At the DFT (r2SCAN) level, a neutral Pt-on-Ni antisite in MoPtPdNi (P4mm) (32-atom cell) shows a DOS near EF (about ±0.4 eV) of 0.836 states/eV per atom.
At the TM level, zinc substituting for platinum (ZnPt) in NbMo5Pt2 (P-4m2) (1 out of 8) shows a DOS near EF (about ±0.4 eV) of 0.986 states/eV per atom.
At the EAM (force field) level, WPt3CuAg (I4/mmm) shows a K0 of 199 GPa.
At the DFT (r2SCAN) level, Mg5AgIn4 (P4/mmm) shows a lattice parameter a of 3.282 Å and a c-axis lattice parameter of 20.26 Å.
At the BEEF-vdW level, the (0 0 1) face of MgRuO4 (P2/c) (12.6 Å thick layer) (remark: doubtful: it includes the strain energy of another functional's geometry) shows a surface energy per unit area of 0.98 J/m2.
At the PET-MAD-S 1.6+D3(BJ) (machine-learned potential) level, a neutral selenium-on-sulfur antisite (SeS) in Cd2Zn3SSe4 (C2) (40-atom cell, chemical potentials of the pure elements) shows a formation energy of 0.33 eV.
At the DFT-LDA level, the (0 1 0) face of MgCdHgTe3 (Cm) (6.9 Å thick layer) (remark: doubtful: it includes the strain energy of another functional's geometry) shows a surface energy per unit area of 0.41 J/m2.
According to DFT (r2SCAN), the (11-20) face of Mg2PbS3 (P-3m1) (3.8 Å thick layer) has a theoretical lowest direct bandgap of 3.067 eV.
According to hybrid DFT (HSE06), the (11-20) face of B5PAs3Sb (R3m) (3.4 Å thick layer) has an ionisation energy of 5.91 eV.
At the optB88-vdW level, WTiO4 (Pmc21) shows a DOS near EF (about ±0.4 eV) of 0.477 states/eV per atom.
According to DFT (r2SCAN), indium substituting for iron (InFe) in L10 NiFe (1 out of 16) has a substitution energy of 0.78 eV.
According to hybrid DFT (HSE06), the (1 1 0) face of HfZr2CN2 (I4/mmm) (9.1 Å thick layer) (remark: doubtful: it includes the strain energy of another functional's geometry) has a surface energy per unit area of 1.59 J/m2.
According to hybrid DFT (HSE06), arsenic substituting for nitrogen (AsN) in PdCu3N (Pm-3m) (1 out of 7) (remark: doubtful: the k-points may have missed a band edge, or a crossing of bands) has a DOS near EF (about ±0.4 eV) of 0.060 states/eV per atom.
According to BEEF-vdW, LaY2Li2Ag (I4mm) has a DOS near EF (about ±0.4 eV) of 1.200 states/eV per atom and a mixing enthalpy with respect to P4/mmm LaY2Ag3 and P4/mmm LaY2Li3 of -8.000 meV atom⁻¹.
According to rev-vdW-DF2, calcium substituting for barium (CaBa) (site 2 of 2) in Ba3ScZr2O9 (P-3m1) (1 out of 6) has a DOS near EF (about ±0.4 eV) of 0.656 states/eV per atom.
According to hybrid DFT (HSE06), cadmium substituting for palladium (CdPd) in BaCa3Pd (Pm-3m) (1 out of 8) (remark: doubtful) has a substitution energy of 1.48 eV.